1. C₁₂H₈CaN₂O₆ (P2₁/c, no. 14): HSE06 theoretical band gap E_g 3.87 eV
2. GaGe₃Ni₄Sc₂ (P4̄m2, no. 115): r2SCAN theoretical band gap E_g 0.00 eV
3. Na₂Sr₂Tl (I4/mmm, no. 139): r2SCAN theoretical band gap E_g 0.00 eV
4. Ce2NpO6 (P-3m1): HSE06 theoretical band gap E_g 1.97 eV
5. PdRhSb₂Sr (P4/nmm, no. 129): r2SCAN theoretical band gap E_g 0.00 eV
6. SrHAsO4·H2O (Pbca): r2SCAN theoretical band gap E_g 4.94 eV
7. K2TlGa3F12 (R-3m): HSE06 theoretical band gap E_g 5.85 eV
8. B8P4Br6 (P-1): HSE06 theoretical band gap E_g 4.18 eV
9. Co₃Ni₅ (P2/m, no. 10): r2SCAN theoretical band gap E_g 0.00 eV
10. Ba₄BiGe (C2/c, no. 15): r2SCAN theoretical band gap E_g 0.00 eV
11. C9H4ClErN2O8 (P-1): HSE06 (remark: 4f levels left out) theoretical band gap E_g 3.89 eV
12. NaO₈PrSe₂ (P1̄, no. 2): r2SCAN (remark: 4f levels left out) theoretical band gap E_g 4.48 eV